With HSE06 ΔSCF, we obtain for a Si atom (bonded to 3 O at 1.61 to 1.67 Å and 1 Si at 2.47 Å; 1.3 Å from the defect's centre; 5.0 Å into the amorphous SiO2 from the interface) at an O vacancy (charge 0; 4.9 Å into the amorphous SiO2 from the interface) in a stack of m-HfO2(001)/a-SiO2 heterostructure (remark: atoms' shifts narrowly missed their lab check; one small model of the interface; the frozen core made Si's shifts 12% too large in test molecules) a core-level Si 2p binding-energy shift (relative to the same atom without the defect) of -0.52 eV.
With r2SCAN ΔSCF on HSE06 geometries, we obtain for a Si atom (bonded to 1 O at 1.70 Å and 2 Si at 2.42 to 2.43 Å; 0.0 Å from the defect's centre; 0.1 Å into the Si from the Si/SiO2 interface at the channel's lower face) at a Si dangling bond (backed by two Si and one O) (charge -1; 0.1 Å into the Si from the Si/SiO2 interface at the channel's lower face) in a stack of ZrO2/SiO2/(001) Si heterostructure (remark: atoms' shifts narrowly missed their lab check; one small model of the interface; the frozen core made Si's shifts 12% too large in test molecules) a core-level Si 2p binding-energy shift (relative to the same atom without the defect) of -1.60 eV.